Computed values

Pca2_1 HfO2:(Al,Y) with 3.12% Al and 3.12% Y on the cation sublattice and 1.56% charge-compensating V_O on the O sublattice, zero stress, one Hf30AlYO63 special quasirandom structure (SQS) by r2SCAN+rVV10 => average QTAIM atomic charge of Al 2.58 e, average QTAIM atomic charge of Hf 2.73 e, average QTAIM atomic charge of Y 2.25 e, average QTAIM atomic charge of O -1.38 e
Al0.75Sc0.25N:Hf,C (layered hexagonal, planarity enforced, Hf = 4.17% of cations, C = 4.17% of anions), zero stress, one Al34Sc12Hf2C2N46 special quasirandom structure (SQS) by r2SCAN+rVV10 => average QTAIM atomic charge of Al 2.51 e, average QTAIM atomic charge of Sc 1.88 e, average QTAIM atomic charge of Hf 2.31 e, average QTAIM atomic charge of N -2.32 e, average QTAIM atomic charge of C -2.84 e
antipolar orthorhombic (Pbca) ZrO2 with Al on 12.5% of the cation sites and compensating vacancies on 3.12% of the O sites, with the dopants filling adjacent cation planes in turn, normal to the polar phase's b axis, stress-free, Zr28Al4O62 cell by r2SCAN+rVV10 => average QTAIM atomic charge of Al 2.59 e, average QTAIM atomic charge of Zr 2.68 e, average QTAIM atomic charge of O -1.38 e
layered hexagonal (held flat) Al0.75Sc0.25N with C on 4.17% of the anion sites and O on 4.17% of the anion sites, zero stress, one Al36Sc12C2N44O2 special quasirandom structure (SQS) by r2SCAN+rVV10 => average QTAIM atomic charge of Al 2.51 e, average QTAIM atomic charge of Sc 1.88 e, average QTAIM atomic charge of N -2.37 e, average QTAIM atomic charge of O -1.61 e, average QTAIM atomic charge of C -2.68 e